We ran r2SCAN on tetragonal intermetallic La<sub>2</sub>Zn<sub>7</sub>Sn (P-4m2) and found that its C<sub>11</sub> is 134 GPa, its C<sub>12</sub> is 28.6 GPa, its C<sub>13</sub> is 58.6 GPa, its C<sub>33</sub> is 114 GPa, its C<sub>44</sub> is 50.7 GPa and its C<sub>66</sub> is 34.1 GPa.
We ran r2SCAN on orthorhombic intermetallic La<sub>5</sub>IrAu<sub>2</sub> (Pbam) and found that its Im ε<sub>inter</sub> at ħω = 0.5 eV is 106, its Im ε<sub>inter</sub> at ħω = 0.75 eV is 61, its Im ε<sub>inter</sub> at ħω = 1 eV is 37, its Im ε<sub>inter</sub> at ħω = 1.25 eV is 26, its Im ε<sub>inter</sub> at ħω = 1.5 eV is 23 and its Im ε<sub>inter</sub> at ħω = 2 eV is 15.
We ran r2SCAN on cubic lithium magnesium silicide (Li<sub>2</sub>MgSi) (P-43m) and found that its formation energy per atom is -0.3 eV per atom.
When the 237Np Mössbauer spectrum of Cs5NpO5 (C2/m) is calculated with r2SCAN, the isomer shift at Np nuclei (NpAl<sub>2</sub> standard) is -58 mm/s.
When Ba3P2Se8 (P-3m1) is calculated with r²SCAN+rVV10, the bulk modulus K is 35 GPa.
We ran r²SCAN+rVV10 on monoclinic Th(C<sub>2</sub>O<sub>4</sub>)<sub>2</sub>·4H<sub>2</sub>O (C2/c) and found that its bulk modulus K is 35 GPa.
We ran HSE06 on trigonal mercury cadmium selenide (HgCdSe<sub>2</sub>) (P3m1) and found that its calculated band gap E<sub>g</sub> is 0.6 eV.
We ran r2SCAN on Rb5F6 (C2/m) and found that its degree of spin polarization of the current is -100 %.
We ran r2SCAN on tetragonal Ga<sub>2</sub>SiSe (I-42d) and found that its average Bader volume of Ga is 18.8 Å3, its average Bader volume of Si is 24.1 Å3 and its average Bader volume of Se is 30.9 Å3.
We ran r2SCAN on tetragonal lead dioxide (PbO<sub>2</sub>) (I4<sub>1</sub>/amd) and found that its electron occupation of the 6s subshell per lead atom is 0.9, its Pb 6s-band center vs. VBM (occupied states) is -6.54 eV, its electron occupation of the 6p subshell per lead atom is 0.8, its Pb 6p-band center vs. VBM (occupied states) is -2.73 eV, its electron occupation of the 2p subshell per oxygen atom is 4.9 and its O 2p-band center vs. VBM (occupied states) is -1.50 eV.
When orthorhombic lanthanum yttrium selenide (LaYSe<sub>3</sub>) (Pmmn) is calculated with r²SCAN+rVV10, the EFG tensor eigenvalue V<sub>zz</sub> for La is 11.0 ×10²¹ V/m², the asymmetry parameter of the electric field gradient at La is 0.66, the size of the La NMR quadrupolar coupling C<sub>Q</sub> is 54.7 MHz, the position of the highest-frequency peak in the lanthanum NQR spectrum is 11.2 MHz, the EFG tensor eigenvalue V<sub>zz</sub> for Y is 1.84 ×10²¹ V/m² and the asymmetry parameter of the electric field gradient at Y is 0.34.
We ran r2SCAN on monoclinic potassium sodium chromium hydride (KNa<sub>2</sub>CrH<sub>6</sub>) (P2<sub>1</sub>/c) and found that its Curie point temperature is 22 K, its MFA critical temperature T<sub>c</sub> is 30 K, its paramagnetic Curie temperature θ<sub>p</sub> is 30 K, its spin-wave bandwidth is 9.7 meV, its magnon stiffness constant D is 24 meV Å² and its exchange stiffness constant A<sub>ex</sub> is 0.22 pJ/m.